Calculated properties

formula, space group, case, functional, remark, result
trigonal Al2 Ga3 In1 N6, "P31m, trigonal", -, r2SCAN+rVV10, -, cell volume per atom 11.6 Å³/atom
trigonal Pt3 S1 Se4 Te1, "P3, trigonal", "neutral Pt antisite on the Se site (Pt_{Se}) (site 2 of 2), 27 atoms/cell", HSE06, -, density of states within about 0.4 eV of the Fermi energy 0.151 states/eV per atom
tetragonal Al1 Co2 Cu2, "I4/mmm, tetragonal", "(001)-oriented surface, 21.3 Å thick", LDA, -, magnetization M 0.24 μB/atom
Mo2 V1, -, "(010) surface slab, approximately 11 Å thick, {110} in cubic notation", LDA, -, work function 4.83 eV
trigonal Cr2 Mo1 N4 W1, "P3m1, trigonal", -, PBEsol, -, cell parameter a 2.771 Å; cell parameter along the c axis 21.53 Å
monoclinic Au4 Pd1 Sc1, "C2/m, monoclinic", "(010)-oriented surface, 4.3 Å thick", PBEsol, -, γ_surf 1.38 J m-2
V5InC2, Immm, -, r2SCAN, -, Debye temperature from elastic constants 567.6 K
AsTe2, P21, -, HSE12, doubtful, calculated widest DOS gap near the Fermi level EF 0.434 eV; calculated energy gap between occupied and unoccupied states 0.434 eV